Computed values

Compound; Space group; Case; Theory; Remark; Mean electron effective mass [m_e]; measured
C3H12AlN; No. 160; +1.2% (11-20) biaxial strain; DFT (LDA); doubtful; 1.59; -
PbGaKS4; No. 82; fixed KGaSnS4 cell; BEEF-vdW; -; 0.79; -
Sc2KRbS4; No. 187; -; TM; -; 0.67; -
TlZnN3O6; No. 146; -; DFT-HSE06; doubtful; 3.10; -
PtSnO4; No. 109; -; DFT-PBEsol; -; 0.43; -
C18H10Br2N2; P21/c; -; r2SCAN+D3(BJ); doubtful; 3.85; -
C4H5BrClN3; No. 2; external pressure of 1 GPa; PBEsol+D3(BJ); doubtful; 4.80; -
NbHfSrNaO6; No. 216; -; DFT-r2SCAN; -; 0.52; -
HgPbBaO2Cl2; No. 8; fixed BaPbHgO2Br2 cell; TPSS; -; 0.89; -
AgPbAsS4; No. 82; -; DFT-PBEsol; -; 3.39; -
C6H10Cl4N4Pt; No. 2; -; MS0; -; 2.56; -
Nb2K3S11; No. 15; -; mTASK; doubtful: the differences between the cells may be largely numerical noise or rounding; 1.14; -
Al3In2BN6; No. 146; -; SCAN+rVV10; -; 0.29; -
CuKRb2Cs2P2; No. 166; -; DFT-HSE06; -; 0.24; -
C7H3IN4; No. 4; external pressure of 1.5 GPa; r2SCAN+D3(BJ); doubtful; 4.47; -
Nb2Rb3S11; No. 15; fixed K3Nb2S11 cell; DFT-HSE06; doubtful: the differences between the cells may be largely numerical noise or rounding; 3.76; -
alpha-Si3N4; -; [0001], [11-20] shear strain component = +5.4%; DFT-PBEsol; -; 0.66; Si3N4 (amorphous): electron mass = 0.5 m_e (film, approximate value)
ZnSr4O5; No. 87; -; MVS; -; 0.40; -
TlNO2; No. 152; biaxially strained by +2.4% in the (0001) plane, cell otherwise fixed; DFT-HSE06; -; 1.18; -
ZnCd5S3Se3; No. 156; -2.25% (10-10) biaxial strain; TPSS; -; 0.12; -
MoPb3O6; No. 12; -3% (001) biaxial strain; MS2; -; 0.64; -
Zn7CdS5Se3; No. 156; -; DFT-r2SCAN; -; 0.17; -
BiMn2Na3O6; No. 5; biaxially strained by +2.25% in the (001) plane, cell otherwise fixed; EV93; -; 1.71; -
C14H8Se2; P21/c; -; r2SCAN+D3(BJ); -; 2.16; -
C6H3Cl3; No. 15; external pressure of 1 GPa; r2SCAN+D3(BJ); -; 3.06; -
AlGaPAs; No. 156; biaxially strained by +3% in the (0001) plane, cell otherwise fixed; BEEF-vdW; -; 0.07; -
fcc Kr; Fm-3m; -; HSE12; -; 0.46; electron mass = 0.5 m_e (solid, from Wannier series of methyl iodide impurity, impurity absorption spectra)
GeBi2Te4; No. 166; -; mBJ; -; 0.14; -
ScOI; C2/m; -; rVV10; -; 1.59; -
AuAgLa2O4; No. 2; [010] axis strained uniaxially by +1%; DFT-HSE06; -; 0.59; -
InLi2BS4; No. 40; -; DFT-r2SCAN; -; 0.23; -
InScNa2Cl6; No. 146; [1-100] axis strained uniaxially by +0.75%; DFT-r2SCAN; doubtful; 5.49; -